First-principles data

Compound & System & Method & Remark & Result \\
\hline
amorphous ternary oxide containing gallium and zinc in a mole ratio of 1 to 2 & Zn atom (bonded to 4 O; 1.84 Å from the defect) at an O vacancy (charge +2; the missing O was bonded to 1 Ga and 2 Zn; nearest metals Zn at 1.8 Å, Ga at 1.9 Å, Zn at 2.2 Å, Ga at 3.1 Å and Zn at 3.4 Å) & r2SCAN meta-GGA & such values missed their lab check; a learned potential made the glass; includes a lasting rearrangement of the glass & ⁶⁷Zn NQCC (C_Q) 13.7 MHz; asymmetry parameter of the nuclear quadrupole interaction 0.56 \\
In-Ga-Zn oxide (amorphous, 1:1:2 metal atomic ratio) & Zn atom (bonded to 4 O; 3.29 Å from the defect) at interstitial H (charge -1; as a hydroxyl; nearest metals Zn at 2.5 Å, Zn at 2.5 Å, Zn at 2.7 Å, Ga at 2.8 Å and In at 3.1 Å) & LAK on r²SCAN geometries & such values missed their lab check; a learned potential made the glass; it may ionize in a larger cell; metals trap two of the electrons, and in HSE06 such forms are almost never as stable as charge +1; includes a lasting rearrangement of the glass; the sign means little, as η is near 1 & ⁶⁷Zn NQCC (C_Q) -14.1 MHz \\